First-principles data

formula, space group, functional, energy of mixing from Bi3As5Te6 and Sb3As5Te6 in the Pm structure [meV/atom]
BiSb2As5Te6, "Pm, monoclinic", HSE06, 6.471